First-principles data

Compound & Symmetry & Functional & Phonon energy ħω below which 50% of the resistivity ρ(77 K) arises [meV] \\
\hline
CaBi & P6$_{3}$/mmc & PBEsol + SOC & 9.1 \\
Ga$_{2}$Pd$_{2}$Sm & I4/mmm, #139 & r2SCAN & 8.9 \\
WNiP$_{2}$ & P6$_{3}$/mmc & PBEsol + SOC & 13 \\
ScZrBi & P4/nmm & PBEsol + SOC & 9.8 \\
1T-NiTe2 & P-3m1 & r2SCAN & 10 \\
SrAg$_{2}$Ge$_{2}$ & I4/mmm & r2SCAN & 10 \\
DyAuIn & P-62m & r2SCAN & 7.1 \\
Y3Ru & Pnma & r2SCAN & 9.7 \\